DFT results

chlorinated rutile TiO2(110), with 2.6 terminal Cl and 2.6 bridging Cl per nm², surface Ti atom (bonded to 5 O and Cl; 2.5 Å below the surface's top heavy atom; one of 7 alike) by r2SCAN+rVV10 → smallest bonded Ti–O distance 1.82 Å, d_max(Ti–O) 2.00 Å, r(Ti-Cl) 2.40 Å